Calculated properties

Task: estimate the DFT (r2SCAN) result for La2MgPt6B in R-3m.
Answer: real part ε1 of the complex permittivity for 633 nm light 5.9 and imaginary part of the relative permittivity at 633 nm 21

Q: What does DFT (r2SCAN) give for ThRh2Cd in P4/mmm?
A: The electric field gradient Vzz at Th is 22.2 ×10²¹ V/m², the Th quadrupolar asymmetry parameter ηQ is 0.00, the modulus of the thorium nuclear quadrupole coupling e²Qq/h is 1671 MHz, the maximum thorium nuclear quadrupole resonance (NQR) frequency is 501 MHz, the electric field gradient Vzz at Rh is -7.77 ×10²¹ V/m² and the Rh quadrupolar asymmetry parameter ηQ is 0.20.

Q: What does DFT (r2SCAN) give for Sc3IrIn2 in Cmmm?
A: The computed band gap with SOC is 0.00 eV.

Task: estimate the r2SCAN+U result for ZnMn2O6 in P-31m.
Answer: heat of formation -1.45 eV/atom

Q: What does DFT (r2SCAN) give for Y2Ru2Ga in Immm?
A: The interband part of Im ε(ω) at a photon energy of 3 eV is 17 and the interband part of Im ε(ω) at a photon energy of 5 eV is 6.6.

Q: What does DFT (r2SCAN) give for WCrAl2 in P4mm?
A: The W–Cr nearest-neighbor distance is 2.55 angstrom, the Cr–Al nearest-neighbor distance is 2.62 angstrom and the first-neighbor distance r(Al–Al) is 2.69 angstrom.

Q: What does hybrid DFT (HSE06) give for TaTcIrAl in F-43m?
A: The computed smallest valence-to-conduction band separation at the same k-point is 1.03 eV, the computed band gap with SOC is 0.31 eV and the computed smallest direct gap including spin–orbit coupling (SOC) is 0.95 eV.

Task: estimate the DFT (r2SCAN) result for Sc2ZrPd in P4/mmm.
Answer: Sc–Pd nearest-neighbor distance 2.84 angstrom and Sc–Zr nearest-neighbor distance 3.20 angstrom